Computed values

V_O + N near the interface of a-SiO₂ on a-InGaZnO₄ (model 2), 2.3 Å from interface 1 on the amorphous InGaZnO₄ side by TASK (remark: one site in one model; the glass itself may hold the carrier; includes a wider rearrangement of the stack; the same calculation in HSE06 missed its lab check) → Fermi level above the amorphous InGaZnO₄ VBM at which charge states +2 and +1 have equal formation energy 0.65 eV
vacant O site near the boundary between non-crystalline Al₂O₃ and non-crystalline InGaZnO₄, 2.5 Å from interface 2 on the amorphous InGaZnO₄ side by r2SCAN (remark: one site in one model; a metastable level in HSE06; the glass itself may hold the carrier; a nearby site is lower; a lower state of another sort isn't counted; the same calculation in HSE06 missed its lab check) → Fermi level above the amorphous InGaZnO₄ VBM at which charge states +1 and 0 have equal formation energy 0.54 eV